Calculated properties

FePPdPt4 (P4/mmm) / DFT-r2SCAN / density of states within about 0.4 eV of the Fermi level 0.376 states/eV per atom / largest spin moment on one atom 3.612 μB
O29W10 (P2/m), +1.2% shear strain between [001] and [010] / DFT-HSE06 / density of states within about 0.4 eV of the Fermi level 0.086 states/eV per atom / shear stress 0.731 GPa
Ga12V (Im-3) / DFT-r2SCAN / density of states within about 0.4 eV of the Fermi level 0.361 states/eV per atom / spin polarisation near the Fermi level -14.98 % / largest spin moment on one atom 1.460 μB
ordered Cd0.5Hg0.5Se (P4/mmm) / r2SCAN+SOC / density of states within about 0.4 eV of the Fermi level 0.271 states/eV per atom
MnF3 (manganic fluoride) (C2/c), spins up-down-up-down / WC / density of states within about 0.4 eV of the Fermi level 0.591 states/eV per atom / largest spin moment on one atom 3.355 μB / energy relative to the parallel start 294.4 meV per Mn atom [measured: MnF3 (monoclinic, C2/c): ordered moment 4 μB (for Mn, neutron diffraction)]
NbMoCu2Al4 (C2) / v2-sregTM / density of states within about 0.4 eV of the Fermi level 0.609 states/eV per atom
Cu3W13 (Amm2) / optB88-vdW / density of states within about 0.4 eV of the Fermi level 0.721 states/eV per atom
Co6FeMn5 (Cmmm) / mBEEF / density of states within about 0.4 eV of the Fermi level 0.714 states/eV per atom / spin polarisation near the Fermi level 57.31 % / largest spin moment on one atom 3.230 μB
Ca3FeNb2O9 (P-3m1), at 6 GPa / DFT (LDA) (remark: doubtful: the run may have ended in a false, metastable or unconverged electronic or spin state) / density of states within about 0.4 eV of the Fermi level 0.199 states/eV per atom / spin polarisation near the Fermi level -41.38 % / largest spin moment on one atom 3.539 μB
Ge4Pb5Si7 (Pm) / DFT-r2SCAN / density of states within about 0.4 eV of the Fermi level 0.201 states/eV per atom
NbPt3S3Se5 (P3m1), +1.5% uniaxial strain along [0001] / GFN1-xTB (tight binding) (remark: doubtful: this method may have relaxed the cell to another structure than the given one) / density of states within about 0.4 eV of the Fermi level 0.819 states/eV per atom / energy relative to the unstrained cell 0.279 meV/atom / uniaxial stress, positive in tension 0.221 GPa
ordered Sr0.5Ca1.5IrAgN (Fmmm) / r2SCAN+SOC / density of states within about 0.4 eV of the Fermi level 0.376 states/eV per atom